Computed values

When the reaction O-H* + O-Zr(C5H5)(NMe2)2* → (O)2Zr(C5H5)(NMe2)* + HNMe2 (later ligand exchange; following O-H* + ZrCp(NMe2)3 → O-Zr(C5H5)(NMe2)2* + HNMe2; the grafted Zr is bonded to one O of the surface) on amorphous SiO2 with 4.1 OH per nm² (1.45 nm² cell) is calculated with RPBE//r2SCAN+rVV10 (remark: r2SCAN+rVV10 missed its lab check on barriers; one patch of a glass that a learned potential made), the reaction barrier is 0.50 eV, the reverse activation energy from the adsorbed products is 0.52 eV and the overall energy barrier including desorption (largest rise from any state to a later one) is 0.50 eV.